DFT results

HISS gives an O vacancy with added S near the interface of amorphous SiO2 on amorphous InGaZnO4 (3.3 Å into the amorphous InGaZnO4 from interface 1) (remark: one site in one model; includes a wider rearrangement of the stack; not checked against measurements) an energy required to remove the S atom to a free neutral atom at fixed defect charge +1 of 1.91 eV, an energy required to remove the S atom to a free neutral atom at fixed defect charge 0 of 3.56 eV and a S binding energy with E$_{F}$ at the conduction band edge of a-InGaZnO$_{4}$ (free-atom reference, positive = bound) of 3.56 eV.
DFT-r2SCAN gives V_O + S near the interface of a-HfO$_{2}$ on a-SiO$_{2}$ (1.2 Å from interface 1 on the amorphous HfO$_{2}$ side) (remark: one site in one model; a nearby site is lower; a lower state of another sort isn't counted; a lower structure may be missing; the passivant doesn't stay bonded at the defect; includes a wider rearrangement of the stack; an unsure charge correction; not checked against measurements) a binding energy of S relative to a free S atom (positive if bound), Fermi level at the VBM of amorphous HfO$_{2}$ of 7.22 eV.
DFT-r2SCAN gives V_O + S near the interface of o-Hf$_{0.5}$Zr$_{0.5}$O$_{2}$(100) on amorphous SiO$_{2}$ (d = 0.3 Å from interface 1, in the o-Hf$_{0.5}$Zr$_{0.5}$O$_{2}$ region) (remark: one site in one model; not checked against measurements) a binding energy (positive if bound) relative to a free S atom (Fermi level at the CBM of orthorhombic Hf0.5Zr0.5O2) of 3.43 eV.
DFT-HSE06 gives an O vacancy with added S near the SiO$_{2}$/Si(001) interface (model 2) (0.8 Å from interface 1 on the Si side) (remark: one site in one model; not checked against measurements) an energy required to remove the S atom to a free neutral atom at fixed defect charge 0 of 3.89 eV, a BE relative to gas-phase atomic S (E$_{F}$ − E$_{V}$ = 0 in Si, positive = favorable binding) of 3.89 eV, an E$_{b}$ vs. free S atom (E$_{F}$ at Si midgap, positive if bound) of 3.89 eV and a binding energy relative to an isolated S atom with the Fermi level at the Si conduction band minimum (positive = bound) of 3.89 eV.
DFT-HSE06 gives V_O + S near the interface of a-HfO$_{2}$ on a-In$_{2}$O$_{3}$ (5.4 Å from interface 1 on the amorphous HfO$_{2}$ side) (remark: one site in one model; a nearby site is lower; a lower state of another sort isn't counted; a lower structure may be missing; not checked against measurements) an energy required to remove the S atom to a free neutral atom at fixed defect charge +2 of 2.15 eV.
DFT-r2SCAN gives an added S atom at a regular Si-Si bond near the Si$_{4}$O$_{5}$N$_{2}$/Si(001) interface (0.1 Å from interface 2 on the amorphous Si$_{4}$O$_{5}$N$_{2}$ side) (remark: one site in one model; a lower state of another sort isn't counted; the passivant doesn't stay bonded at the defect; includes a wider rearrangement of the stack; not checked against measurements) an energy required to remove the S atom to a free neutral atom at fixed defect charge 0 of 3.71 eV, a BE relative to gas-phase atomic S (E$_{F}$ − E$_{V}$ = 0 in Si, positive = favorable binding) of 3.71 eV, an E$_{b}$ vs. free S atom (E$_{F}$ at Si midgap, positive if bound) of 3.71 eV and a binding energy relative to an isolated S atom with the Fermi level at the Si conduction band minimum (positive = bound) of 3.71 eV.